Computed values

Task: estimate the LDA on r²SCAN+rVV10 geometries result for a freestanding (0001)-oriented film of wurtzite GaN (P63mc, 7 cation layers thick) (2×2 supercell, 3 × (OH⁻ on the +P face, H⁺ on the −P face), 1 Al_Ga per 35 Å² cell in the outermost +P cation layer) (remark: not checked against measurements).
Answer: solution energy (taking up wurtzite AlN and giving off wurtzite GaN) -0.506 eV per Al